DFT results

Calculations on a barium atom occupying a hafnium lattice site paired with a sulfur atom occupying an oxygen lattice site in monoclinic hafnia (net charge -2, at the O lattice position having 3 Hf atoms 2.04 to 2.14 Å away) with DFT-r2SCAN (remark: such values missed their lab check) yield an initial-state ΔE<sub>B</sub>(O 1s) w.r.t. perfect crystal (avg. of 2 atoms at r = 2.4 Å from defect center, lower-valued of 2 site types at this r) of -0.85 eV, an initial-state O 1s core-level shift (CLS, binding-energy scale) from pristine bulk for one atom in the shell 2.4 Å from the defect center, higher in value of the shell's 2 site classes of -0.78 eV, an initial-state O 1s core-level binding-energy shift relative to the perfect crystal (single atom 2.9 Å from the defect center, lower value of the 2 inequivalent sites at that distance) of -1.03 eV, an initial-state O 1s core-level shift (CLS, binding-energy scale) from pristine bulk for one atom in the shell 2.9 Å from the defect center, higher in value of the shell's 2 site classes of -0.48 eV, an initial-state O 1s core-level binding-energy shift relative to the perfect crystal (single atom 3.5 Å from the defect center, lower value of the 2 inequivalent sites at that distance) of -0.57 eV and an initial-state O 1s core-level shift (CLS, binding-energy scale) from pristine bulk for one atom in the shell 3.5 Å from the defect center, higher in value of the shell's 2 site classes of -0.50 eV.
Calculations on a fluorine atom occupying an oxygen lattice site paired with an yttrium atom occupying a germanium lattice site in hexagonal germania (in the q = 0 charge state) with DFT-r2SCAN (remark: such values missed their lab check) yield an initial-state ΔBE(O 1s) vs. defect-free crystal (single atom at r = 3.2 Å from defect center) of -0.09 eV, an initial-state O 1s core-level binding-energy shift relative to the perfect crystal (single atom 3.4 Å from the defect center, lower value of the 2 inequivalent sites at that distance) of 0.05 eV, an initial-state O 1s core-level shift (CLS, binding-energy scale) from pristine bulk for one atom in the shell 3.4 Å from the defect center, higher in value of the shell's 2 site classes of 0.47 eV, an initial-state O 1s core-level binding-energy shift relative to the perfect crystal (single atom 3.6 Å from the defect center, lower value of the 2 inequivalent sites at that distance) of 0.23 eV, an initial-state O 1s core-level shift (CLS, binding-energy scale) from pristine bulk for one atom in the shell 3.6 Å from the defect center, higher in value of the shell's 2 site classes of 0.51 eV and an initial-state ΔBE(Ge 2p) vs. defect-free crystal (single atom at r = 3.6 Å from defect center) of -0.50 eV.
With DFT-r2SCAN, we obtain for a strontium atom occupying a hafnium lattice site paired with an yttrium atom occupying a zirconium lattice site in ordered Hf<sub>0.5</sub>Zr<sub>0.5</sub>O<sub>2</sub> (No. 7) (polar orthorhombic, layer-by-layer Hf/Zr ordering on (001), defect charge -1) (remark: such values missed their lab check) an initial-state ΔBE(O 1s) vs. defect-free crystal (single atom at r = 3.0 Å from defect center) of -0.43 eV, an initial-state ΔBE(O 1s) vs. defect-free crystal (single atom at r = 3.2 Å from defect center) of -0.67 eV, an initial-state ΔBE(O 1s) vs. defect-free crystal (single atom at r = 3.6 Å from defect center) of -0.61 eV, an initial-state ΔBE(O 1s) vs. defect-free crystal (single atom at r = 3.7 Å from defect center) of 0.24 eV, an initial-state ΔBE(O 1s) vs. defect-free crystal (single atom at r = 3.8 Å from defect center) of -0.16 eV and an initial-state ΔBE(O 1s) vs. defect-free crystal (single atom at r = 3.9 Å from defect center) of -0.37 eV.
With DFT-r2SCAN, we obtain for an aluminum atom occupying a zirconium lattice site paired with a strontium atom occupying a zirconium lattice site in monoclinic zirconium dioxide (No. 14) (in the q = -3 charge state) (remark: such values missed their lab check) an initial-state ΔBE(O 1s) vs. defect-free crystal (single atom at r = 1.0 Å from defect center) of -1.51 eV, an initial-state ΔBE(O 1s) vs. defect-free crystal (single atom at r = 2.1 Å from defect center) of -0.58 eV, an initial-state ΔBE(O 1s) vs. defect-free crystal (single atom at r = 2.3 Å from defect center) of -0.67 eV, an initial-state ΔBE(O 1s) vs. defect-free crystal (single atom at r = 2.6 Å from defect center) of -0.81 eV, an initial-state ΔBE(O 1s) vs. defect-free crystal (single atom at r = 3.1 Å from defect center) of -0.76 eV and an initial-state ΔBE(O 1s) vs. defect-free crystal (single atom at r = 3.2 Å from defect center) of -0.66 eV.